Simulation summary

Formula, Space group, System, Functional, Remark, Result
Zr3TaTe8, R-3m, "Va_Zr^{0} center, 24-atom simulation cell", r2SCAN+D3(BJ), -, density of states within about 0.4 eV of the Fermi energy 0.463 states/eV per atom
Co3Cu5, P2/m, -, DFT (PBEsol), -, density of states within about 0.4 eV of the Fermi energy 0.832 states/eV per atom; spin polarization ratio near the Fermi energy -59.54 %; largest single-site spin moment (m_max) 1.645 μ_B
CaLa2Si2, P4/mbm, "Ga_Si center, site fraction 1/12", DFT (PBEsol), -, density of states within about 0.4 eV of the Fermi energy 0.658 states/eV per atom
Ti5Te4, I4/m, -, DFT-LDA, -, density of states within about 0.4 eV of the Fermi energy 0.933 states/eV per atom
θ-Al2Cu, -, "Cd_Cu center, 25% Cd doping", r2SCAN+D3(BJ), -, density of states within about 0.4 eV of the Fermi energy 0.290 states/eV per atom
BaMoO3, R-3m, "Ce_Ba center, site fraction 1/7", PBEsol+SOC, -, density of states within about 0.4 eV of the Fermi energy 0.715 states/eV per atom
MnCo2Al, Fm-3m, "Bi_Mn center, site fraction 1/8", BEEF-vdW, -, density of states within about 0.4 eV of the Fermi energy 0.623 states/eV per atom; spin polarization ratio near the Fermi energy 54.63 %; total magnetic moment per cell 30.16 μ_B; largest single-site spin moment (m_max) 2.810 μ_B
ordered Ge1.5Si3.5C, P3m1, "Ge_Si^{0} center (site 1 of 7), 36-atom simulation cell", DFT (PBEsol), -, density of states within about 0.4 eV of the Fermi energy 0.133 states/eV per atom
Ba2ScRuO6, Fm-3m, "Rb_Ba center, site fraction 1/6", DFT (PBEsol), not the ground state, density of states within about 0.4 eV of the Fermi energy 0.356 states/eV per atom; spin polarization ratio near the Fermi energy 39.54 %; total magnetic moment per cell 7.097 μ_B; largest single-site spin moment (m_max) 1.336 μ_B
Ni5GeS2, I4/mmm, -, DFT-LDA, -, density of states within about 0.4 eV of the Fermi energy 0.600 states/eV per atom
Pd3AgCu2, P4/mmm, "Cu_Pd^{0} center (8-fold site), 24-atom simulation cell", HSE06 hybrid DFT, -, density of states within about 0.4 eV of the Fermi energy 0.237 states/eV per atom
Au13Ag3, Amm2, -, MS0, -, density of states within about 0.4 eV of the Fermi energy 0.290 states/eV per atom
enargite-type Cu3SbS4, -, "Zr_Cu center (site 2 of 2), site fraction 1/12", HSE06 hybrid DFT, "doubtful: a missing or small moment may come from starting with too little spin, or none", density of states within about 0.4 eV of the Fermi energy 0.259 states/eV per atom
purple plague (AuAl2), -, "Ga_Al center, site fraction 1/16", rSCAN, -, density of states within about 0.4 eV of the Fermi energy 0.283 states/eV per atom
AsP3, R3m, "Se_As center, site fraction 1/16", optPBE-vdW, -, density of states within about 0.4 eV of the Fermi energy 0.205 states/eV per atom
HfTi4N4, I4/m, "Bi substituting for Ti, 1 in 16", r2SCAN meta-GGA, -, density of states within about 0.4 eV of the Fermi energy 0.453 states/eV per atom